DFT results

Task: estimate the DFT (r2SCAN) result for fluorite-type PtAl2 [Fm-3m].
Answer: electronic DOS in a window of about ±0.2 eV centered on the Fermi energy 0.372 states/eV per atom and average Fermi velocity 10.44 10⁵ m/s

Task: estimate the DFT (LDA) result for the (11-20) surface of ordered AlP0.5As0.5 [R3m] (thickness t = 9.9 Å).
Answer: calculated minimum direct band gap 1.200 eV

Task: estimate the WC result for the (010) surface of ordered Ga0.5Al0.5Sb [Cm] (thickness t = 5.5 Å).
Answer: E_vac − E_F 4.42 eV

Task: estimate the DFT (r2SCAN) result for the (100) surface of PdCo3 [Imm2] (thickness t = 5.1 Å).
Answer: magnetic moment 1.54 μB per atom